crystal & space group & system & functional & remark & result \\
\hline
ZrW2N3 & I4/mmm & - & GGA-PBE & - & density of states within about 0.2 eV of the Fermi level 0.516 states/eV per atom \\
alpha-AuO2F6 & - & at 2 GPa & r2SCAN+D3(BJ) & doubtful: the cell may not be fully relaxed & density of states within about 0.2 eV of the Fermi level 0.769 states/eV per atom \\
MoTaS3Se & P3m1, no. 156 & +2% (0001) biaxial strain & r²SCAN & - & density of states within about 0.2 eV of the Fermi level 0.406 states/eV per atom \\
Zr4Ge3Sn & P3m1 & +2.4% biaxial strain in the (0001) plane, other dimensions held & GGA-PBE & - & density of states within about 0.2 eV of the Fermi level 0.666 states/eV per atom \\
NbTiO4 & I-4m2, no. 119 & ε = +1.6% along [110], all other strain components zero & r²SCAN & - & density of states within about 0.2 eV of the Fermi level 0.403 states/eV per atom; spin polarisation near the Fermi level 78.23 %; largest spin moment on one atom 0.522 μB; energy relative to the unstrained cell 2.327 meV/atom; uniaxial stress, positive in tension 4.239 GPa \\
PtNi3Si4 & Pm & at 5 GPa & DFT-LDA & - & density of states within about 0.2 eV of the Fermi level 0.257 states/eV per atom \\
NbHf3N2 & Amm2, no. 38 & - & GGA-PBEsol & - & density of states within about 0.2 eV of the Fermi level 0.380 states/eV per atom \\
Al2CuAg2 & I4/mmm, no. 139 & - & GGA-PBEsol & doubtful & density of states within about 0.2 eV of the Fermi level 0.197 states/eV per atom \\